Simulation summary

When a 2D sheet of Hf$_{3}$TiS$_{5}$Se$_{3}$ [Cm, No. 8] (2-layer slab) is calculated with mBEEF, the direction-averaged hole mass m$_{h}$ (harmonic mean) is 0.249 m_0.
We ran DFT-LDA on PbGeGa$_{2}$F$_{10}$ [C2, No. 5] (remark: doubtful) and found that its direction-averaged hole mass m$_{h}$ (harmonic mean) is 4.975 m_0.
We ran r²SCAN on wolframite-type GaTaO$_{4}$ [P2/c, No. 13] (remark: doubtful) and found that its direction-averaged hole mass m$_{h}$ (harmonic mean) is 2.117 m_0.
When In3GaSe3S [Pmc21] is calculated with r2SCAN-L, the direction-averaged hole mass m$_{h}$ (harmonic mean) is 0.330 m_0.
When Li2SeO4 [P4122] is calculated with SOGGA (remark: doubtful), the direction-averaged hole mass m$_{h}$ (harmonic mean) is 2.902 m_0.
We ran r²SCAN on Sc$_{2}$TiO$_{5}$ [Cmcm, No. 63] and found that its direction-averaged hole mass m$_{h}$ (harmonic mean) is 1.418 m_0.
We ran GGA-PBEsol on In2Al2PSbAs2 [Cmm2] and found that its direction-averaged hole mass m$_{h}$ (harmonic mean) is 0.110 m_0, its Hill-averaged shear modulus G$_{H}$ is 30.67 GPa, its Young's modulus (Voigt–Reuss–Hill average) is 78.93 GPa, its highest phonon frequency at q = 0 for the cell used in the calculation is 373.5 cm-1, its energy of mixing ΔE$_{mix}$ (reference states: In$_{2}$Al$_{2}$PAs$_{3}$ and In$_{2}$Al$_{2}$PSb$_{3}$, both in space group Cmm2) is 16.58 meV per atom and its Poisson's ratio from the Hill-averaged bulk and shear moduli is 0.287.
We ran r2SCAN+D3(BJ) on Mg4Zn3CdTe8 [C2] and found that its direction-averaged hole mass m$_{h}$ (harmonic mean) is 0.344 m_0.
When RbZnI$_{3}$ [C2/m, No. 12] is calculated with GGA-PBEsol, the direction-averaged hole mass m$_{h}$ (harmonic mean) is 0.743 m_0, the Hill-averaged shear modulus G$_{H}$ is 4.27 GPa, the Young's modulus (Voigt–Reuss–Hill average) is 11.00 GPa, the Poisson's ratio from the Hill-averaged bulk and shear moduli is 0.289 and the longitudinal sound velocity v$_{l}$ (polycrystalline) is 1.818 km/s.
When BiSbSTe$_{2}$ [Cm, No. 8] is calculated with rev-vdW-DF2, the direction-averaged hole mass m$_{h}$ (harmonic mean) is 0.279 m_0.
When HfNAt [Pmmn, No. 59] is calculated with SCAN+rVV10, the direction-averaged hole mass m$_{h}$ (harmonic mean) is 0.280 m_0.
When Zn$_{6}$Hg$_{2}$S$_{6}$TeSe [Imm2, No. 44] is calculated with HSE, the direction-averaged hole mass m$_{h}$ (harmonic mean) is 0.329 m_0 and the energy of mixing ΔE$_{mix}$ (reference states: Zn$_{3}$HgS$_{3}$Se and Zn$_{3}$HgS$_{3}$Te, both in space group Amm2) is 1.886 meV per atom.
When KNa2YCl6 [R-3] is calculated with TM (remark: doubtful), the direction-averaged hole mass m$_{h}$ (harmonic mean) is 5.867 m_0.
We ran r²SCAN on GaAl$_{4}$P$_{2}$Sb$_{2}$As [C2, No. 5] and found that its direction-averaged hole mass m$_{h}$ (harmonic mean) is 0.263 m_0 and its energy of mixing ΔE$_{mix}$ (reference states: GaAl$_{4}$P$_{2}$As$_{3}$ and GaAl$_{4}$P$_{2}$Sb$_{3}$, both in space group Imm2) is 13.61 meV per atom.
We ran r²SCAN on a sheet of WMoTe4 [Cmm2] (2 layers) and found that its direction-averaged hole mass m$_{h}$ (harmonic mean) is 0.493 m_0.
When MgAl$_{2}$SnO$_{6}$ [R3, No. 146] is calculated with OFR2, the direction-averaged hole mass m$_{h}$ (harmonic mean) is 1.783 m_0.
When NbS$_{2}$F$_{2}$ [P$\bar{1}$, No. 2] is calculated with r2SCAN+D3(BJ)-ATM+SOC (remark: doubtful), the direction-averaged hole mass m$_{h}$ (harmonic mean) is 3.739 m_0.
We ran GGA-PBEsol on Ba$_{2}$Cu$_{2}$SSe$_{2}$ [P$\bar{1}$, No. 2] (remark: doubtful: it relaxed to a cell whose proportions differ from the given one's by over 8%) and found that its direction-averaged hole mass m$_{h}$ (harmonic mean) is 0.516 m_0.
We ran SCAN on Ca3NbVO8 [Cm] and found that its direction-averaged hole mass m$_{h}$ (harmonic mean) is 2.531 m_0.
When Bi$_{3}$SbS$_{2}$Se$_{4}$ [Pm, No. 6] is calculated with r2SCAN+D3(BJ), the direction-averaged hole mass m$_{h}$ (harmonic mean) is 0.274 m_0, the Hill-averaged shear modulus G$_{H}$ is 20.21 GPa, the Young's modulus (Voigt–Reuss–Hill average) is 50.15 GPa, the energy of mixing ΔE$_{mix}$ (reference states: Bi$_{2}$SSe$_{2}$ and Sb$_{2}$SSe$_{2}$, both in space group R$\bar{3}$m) is 0.507 meV per atom and the Poisson's ratio from the Hill-averaged bulk and shear moduli is 0.241.
When zircon-type ScAsO$_{4}$ is calculated with LDA+U, the direction-averaged hole mass m$_{h}$ (harmonic mean) is 2.532 m_0.
When AgCuAl$_{2}$S$_{4}$ [I$\bar{4}$2m, No. 121] is calculated with GGA-PBEsol, the direction-averaged hole mass m$_{h}$ (harmonic mean) is 0.535 m_0, the Hill-averaged shear modulus G$_{H}$ is 27.07 GPa, the Young's modulus (Voigt–Reuss–Hill average) is 73.32 GPa, the single-crystal elastic constant C11 is 107.6 GPa and the single-crystal elastic constant C12 is 75.85 GPa.
When PbHg$_{3}$Se$_{4}$ [Pmn2$_{1}$, No. 31] is calculated with GGA-PBEsol, the direction-averaged hole mass m$_{h}$ (harmonic mean) is 0.918 m_0.
We ran DFT-LDA on SiC [P4$_{2}$/mnm, No. 136] and found that its direction-averaged hole mass m$_{h}$ (harmonic mean) is 0.576 m_0. In experiments on SiC (4H, P63mc), the hole mass is 1 m_e (300 K).